Compound; Space group; Theory; Result
Ge2La6Sb3Te; C2/m, monoclinic; r²SCAN+rVV10; "mean La Bader volume 24.5 Å^3; mean Ge Bader volume 39.0 Å^3; mean Sb Bader volume 43.9 Å^3; mean Te Bader volume 42.0 Å^3"
Ni5PtSn2; I4/mmm; r²SCAN; "mean Ni Bader volume 11.8 Å^3; mean Pt Bader volume 17.8 Å^3; mean Sn Bader volume 14.7 Å^3"
intermetallic Y2Rh3Ga9; Cmcm, orthorhombic; r²SCAN; "mean Y Bader volume 15.2 Å^3; mean Rh Bader volume 19.7 Å^3; mean Ga Bader volume 15.6 Å^3"
nickel manganese iron sulfide NiMnFeS3; P2_1/m, monoclinic; r²SCAN+rVV10; "mean Ni Bader volume 11.1 Å^3; mean Mn Bader volume 10.4 Å^3; mean Fe Bader volume 11.2 Å^3; mean S Bader volume 23.7 Å^3"
cubic H2Tm; -; r²SCAN; "mean Tm Bader volume 15.4 Å^3; mean H Bader volume 8.5 Å^3"
ZrOsSi; Pnma; r²SCAN; "mean Zr Bader volume 13.1 Å^3; mean Os Bader volume 22.0 Å^3; mean Si Bader volume 13.5 Å^3"
intermetallic Pd4PtSn; Cmmm, orthorhombic; r²SCAN; "mean Pd Bader volume 15.5 Å^3; mean Pt Bader volume 17.8 Å^3; mean Sn Bader volume 14.5 Å^3"
La2ScSnC; P4/mmm; r²SCAN; "mean La Bader volume 23.9 Å^3; mean Sc Bader volume 14.4 Å^3; mean Sn Bader volume 45.9 Å^3; mean C Bader volume 19.1 Å^3"
BS3Zr4; Cmmm, orthorhombic; r²SCAN; "mean Zr Bader volume 13.9 Å^3; mean B Bader volume 16.8 Å^3; mean S Bader volume 22.4 Å^3"
intermetallic HfPd14In; P4/mmm, tetragonal; r²SCAN; "mean Hf Bader volume 12.1 Å^3; mean Pd Bader volume 15.8 Å^3; mean In Bader volume 14.1 Å^3"
In2AsP; P-4m2; r²SCAN+rVV10; "mean In Bader volume 22.4 Å^3; mean As Bader volume 32.2 Å^3; mean P Bader volume 30.2 Å^3"
intermetallic LaSc4Pd5; P4/mmm, tetragonal; r²SCAN; "mean La Bader volume 22.3 Å^3; mean Sc Bader volume 10.9 Å^3; mean Pd Bader volume 24.9 Å^3"
C7H11N3O2S; P-1; r²SCAN+rVV10; "mean C Bader volume 8.4 Å^3; mean H Bader volume 5.1 Å^3; mean O Bader volume 14.9 Å^3; mean N Bader volume 14.5 Å^3; mean S Bader volume 25.2 Å^3"
thallium barium tantalum oxide TlBa2TaO6; I4/m, tetragonal; r²SCAN; "mean Tl Bader volume 14.5 Å^3; mean Ba Bader volume 22.6 Å^3; mean Ta Bader volume 8.9 Å^3; mean O Bader volume 13.5 Å^3"
BeRb2Se4Si; Fddd, orthorhombic; r²SCAN+rVV10; "mean Rb Bader volume 29.5 Å^3; mean Be Bader volume 2.4 Å^3; mean Si Bader volume 7.9 Å^3; mean Se Bader volume 40.4 Å^3"
Y8Ge3Se3S; R-3m; r²SCAN+rVV10; "mean Y Bader volume 18.7 Å^3; mean Ge Bader volume 34.8 Å^3; mean Se Bader volume 32.7 Å^3; mean S Bader volume 28.6 Å^3"
lanthanum chromium telluride LaCrTe3; Pnma, orthorhombic; r²SCAN+rVV10; "mean La Bader volume 22.8 Å^3; mean Cr Bader volume 12.4 Å^3; mean Te Bader volume 34.8 Å^3"
intermetallic RhZnAl2; I-4m2, tetragonal; r²SCAN; "mean Rh Bader volume 24.4 Å^3; mean Zn Bader volume 14.5 Å^3; mean Al Bader volume 8.3 Å^3"
CrPd15Cu4; P4/mmm; r²SCAN; "mean Cr Bader volume 10.5 Å^3; mean Pd Bader volume 15.3 Å^3; mean Cu Bader volume 11.2 Å^3"
intermetallic Sr2Ca2Ag15; R-3m, rhombohedral; r²SCAN; "mean Sr Bader volume 20.5 Å^3; mean Ca Bader volume 14.1 Å^3; mean Ag Bader volume 22.1 Å^3"
magnesium cobalt silicide Mg3Co3Si8; F-43m, cubic; r²SCAN; "mean Mg Bader volume 6.3 Å^3; mean Co Bader volume 15.1 Å^3; mean Si Bader volume 16.8 Å^3"
cesium gold hydride Cs6Au5H; C2/m, monoclinic; r²SCAN; "mean Cs Bader volume 41.7 Å^3; mean Au Bader volume 52.0 Å^3; mean H Bader volume 26.4 Å^3"
sodium silver chloride NaAgCl3; R-3c, rhombohedral; r²SCAN; "mean Na Bader volume 11.1 Å^3; mean Ag Bader volume 15.8 Å^3; mean Cl Bader volume 30.4 Å^3"
ReGa5; Cmce; r²SCAN; "mean Re Bader volume 19.6 Å^3; mean Ga Bader volume 17.6 Å^3"
intermetallic CaLaSn; P4/nmm, tetragonal; r²SCAN; "mean Ca Bader volume 16.7 Å^3; mean La Bader volume 31.0 Å^3; mean Sn Bader volume 52.1 Å^3"
AlB2-type B2Sc; -; r²SCAN; "mean Sc Bader volume 9.3 Å^3; mean B Bader volume 10.4 Å^3"
copper nickel platinum sulfide CuNiPtS4; Imma, orthorhombic; r²SCAN; "mean Cu Bader volume 13.9 Å^3; mean Ni Bader volume 9.6 Å^3; mean Pt Bader volume 15.4 Å^3; mean S Bader volume 19.5 Å^3"
intermetallic LiPtGa2; Fm-3m, cubic; r²SCAN; "mean Li Bader volume 3.2 Å^3; mean Pt Bader volume 24.0 Å^3; mean Ga Bader volume 14.8 Å^3"
thallium chromium molybdenum fluoride TlCrMoF6; C2/c, monoclinic; r²SCAN+U; "mean Tl Bader volume 32.1 Å^3; mean Cr Bader volume 11.0 Å^3; mean Mo Bader volume 13.3 Å^3; mean F Bader volume 16.2 Å^3"
PtO; P42/mmc; r²SCAN; "mean Pt Bader volume 16.9 Å^3; mean O Bader volume 8.8 Å^3"
intermetallic MgTiNiPt; F-43m, cubic; r²SCAN; "mean Mg Bader volume 5.0 Å^3; mean Ti Bader volume 9.8 Å^3; mean Ni Bader volume 16.7 Å^3; mean Pt Bader volume 26.7 Å^3"
ordered Ga0.6Al0.4; Fdd2, orthorhombic; r²SCAN; "mean Ga Bader volume 20.0 Å^3; mean Al Bader volume 13.5 Å^3"